Simulation summary

## amorphous InGaZnO4 with 6.9 OH per nm², band of the O-H stretch of OH bonded to Ga and In (one mode per cell) at the reacting site after the step O-H* + AlMe3 → O-AlMe2* + CH4, 1.2 nm² cell
r2SCAN+rVV10 results
remark: not checked against measurements; one small patch, and a learned potential made the glass; the product may have lower forms
infrared intensity (per cell, field normal to the surface): 28 km/mol

## α-cristobalite SiO2(101) surface with 4.9 single silanol groups per nm², band of the O-H stretch of OH bonded to Si (the lower in wavenumber of 2 such; one mode per cell) at the reacting site after the step Y-O-H* + HfCl4 → Y-O-HfCl3* + HCl (earlier: YCp3 binds at O-H and loses Cp as CpH, then H2O replaces the grafted group's Cp with OH, releasing CpH (twice)), cell area 1.6 nm²
r2SCAN+rVV10 results
remark: not checked against measurements; one OH had gained or lost an atom beforehand, which the equation doesn't show; the product may have lower forms
infrared intensity (per cell, field normal to the surface): 2.5 km/mol

## Si(100)-(2×1) with 0.5 ML NH2 and 0.5 ML H (one of each on every dimer, NH2 all on one side of the row), band of the C-C stretch of CH3 bonded to C (mixed with the rock of CH3 bonded to C; the higher in wavenumber of 2 such; one mode per cell) at the reacting site after the step N-H* + Hf(NEtMe)4 → N-Hf(NEtMe)3* + HNEtMe, cell area 1.2 nm²
rev-vdW-DF2 results
remark: not checked against measurements; the product may have lower forms
infrared intensity (per cell, field normal to the surface): 1.4 km/mol

## β-Si3N4(0001) surface terminated with 6.0 NH2 and 6.0 NH per nm², band of the antisymmetric N-H stretch of weakly hydrogen-bonded NH2 bonded to Si (6 modes per cell) at the reacting site before the step N-H* + HfBr4 → N-HfBr3* + HBr, cell area 1.5 nm²
PBEsol results
remark: not checked against measurements
infrared intensity (per cell, field normal to the surface): 46 km/mol